DFT results

Ti2B2S (P63/mmc) / r²SCAN+rVV10 / energy of formation: -1.33 eV per atom
Y3Co2Ge3 (Cmcm) / r2SCAN meta-GGA / energy of formation: -0.73 eV per atom
Li2PdBi (F-43m) / r2SCAN meta-GGA / energy of formation: -0.55 eV per atom
CaCu4Ga (P-6m2) / r2SCAN meta-GGA / energy of formation: -0.21 eV per atom
La2Ge2Te (R-3m) / DFT (PBEsol) / energy of formation: -1.12 eV per atom
ThSi (Fm-3m) / r2SCAN meta-GGA / energy of formation: -0.71 eV per atom [observed: ThSi (Pnma): formation enthalpy -126 kJ/mol (298 K)]
Lu4AgC2I (P-6m2) / r²SCAN+rVV10 / energy of formation: -0.66 eV per atom
KTl4 (I4/mmm) / r2SCAN meta-GGA / energy of formation: -0.09 eV per atom
Nb3GeC (Cmcm) / r2SCAN meta-GGA / energy of formation: -0.64 eV per atom
Nb2InSb3 (P-4m2) / r2SCAN meta-GGA / energy of formation: -0.17 eV per atom
HgGeSe3 (C2221) / r²SCAN+rVV10 / energy of formation: -0.27 eV per atom
KLiTiS3 (C2/c) / r2SCAN meta-GGA / energy of formation: -1.58 eV per atom
Zr6RuPbSe (P-6) / DFT (PBEsol) / energy of formation: -0.57 eV per atom
BaRh2B2 (I4/mmm) / r2SCAN meta-GGA / energy of formation: -0.58 eV per atom
ScNb3In2C2 (P3m1) / r2SCAN meta-GGA / energy of formation: -0.60 eV per atom
Li10Hf2MoN8 (C2/m) / r2SCAN meta-GGA / energy of formation: -1.04 eV per atom